Computed values

formula  space group  method  electron density-of-states effective mass [mₑ]  conduction band effective density of states N_c at 300 K [cm^-3]  energy difference from the first conduction band to the next with the same spin [eV]  effective hole mass [mₑ]  effective hole mass for density of states calculations [mₑ]  N_V (300 K) [cm^-3]
tetragonal NiCoMnF₆  P4₂nm, #102  r2SCAN+U  42  6.9e+21  0.19  5.3  10  8.2e+20